DFT results

We ran PBEsol on HSE06 geometries on a defect pair of substitutional scandium on the zirconium site and substitutional niobium on the zirconium site in baddeleyite (zirconia) (charge -1, spin 1/2, about C1 symmetry, nucleus: Zr with 7 O at 2.06 to 2.27 Å, 3.32 Å from the atom with the most spin) (remark: hardly checked against measurements for such a metal; the isotropic part is numerically unsure by about 3 MHz; the isotropic part lacks core polarization) and found that its isotropic hyperfine parameter a for zirconium-91 is -3.66 MHz.

When a defect pair of substitutional silicon on the hafnium site and substitutional aluminum on the hafnium site in ordered Hf0.5Zr0.5O2 (Pc, monoclinic) (polar orthorhombic phase, Hf and Zr in alternate (001) planes, charge 0, spin 1/2, about C1 symmetry, nucleus: Zr with 7 O at 2.02 to 2.37 Å, 2.15 Å from the atom with the most spin) is calculated with HSE06 hybrid DFT (remark: a lower, rearranged state exists; the isotropic part is numerically unsure by about 3 MHz; the isotropic part lacks core polarization), the isotropic hyperfine parameter a for zirconium-91 is 7.38 MHz.